First-principles data

Pd5Au7 (No. 12) by r2SCAN => DOS(EF) 0.36 per eV per atom
Ti8MnAl2 (No. 71) by r2SCAN => bulk modulus B 111 GPa